Simulation summary

Calculations on the (11-20) surface of AlCu2InO4 (P-3m1) (6.2 Å film) with r²SCAN yield a γ_surf of 0.8 J m⁻².
With LDA, we obtain for Cd (Fm-3m) (remark: doubtful) a DOS near E_F (about ±0.4 eV) of 0.372 states/eV per atom.
With PBE+D3(BJ), we obtain for an Al atom occupying a vanadium lattice site in VTiS4 (P-3m1, #164) (biaxial ε_∥ = -2.4% on (0001), doping level 1/4) an a-axis length of 3.181 Å, a cell length c of 11.30 Å, an average bond length at the dopant site (6 nearest neighbors) of 2.346 Å and a ΔV/V (per-atom volumes) of 0.512 %.
With GGA-PBE, we obtain for a thin film exposing the (110) face of FeV (slab thickness of about 10 Å) (remark: doubtful) a magnetic moment per atom of 0.2 μB/atom.
With MACE-MPA-0 (machine-learned potential), we obtain for WHf3O8 (C222) an elastic-constant Debye temperature T_D of 321.3 K.
Calculations on a (001)-oriented surface of rock-salt indium nitride (Fm-3m, #225) (film 11.6 angstroms in thickness) with LDA (remark: doubtful: it includes the strain energy of another functional's geometry) yield a γ_surf of 1.1 J m⁻².
Calculations on MoW2Nb (P2/m, #10) (+1% biaxial strain in the (001) plane, indexed on the ordered cell) with GGA-PBE yield a DOS near E_F (about ±0.4 eV) of 0.453 states/eV per atom.
Calculations on Ta2Si (I4/mcm) with MACE-MPA-0 (machine-learned potential) yield a V/N of 16 Å³ per atom.